Calculated properties

r2SCAN gives Mg3InGa (P21/m) a real relative permittivity (n² − k²) at 633 nm of -34 and an absorptive part ε_2 of the complex permittivity for 633 nm light of 23.

r2SCAN predicts that Al₅IrTi (P4/mmm, No. 123) (remark: metallic, and in good metals electrons carry most of the heat) has an electron thermal conductivity k_e at 300 K (WF law) of 38 W/(m·K), a K/μ of 1.77, a longitudinal wave velocity of 6.39 km s⁻¹, a v_t of 3.63 km s⁻¹, an average speed of sound of 4.03 km s⁻¹, a θ_Debye of 475 K and a κ_L,min of 1.2 W/(m·K).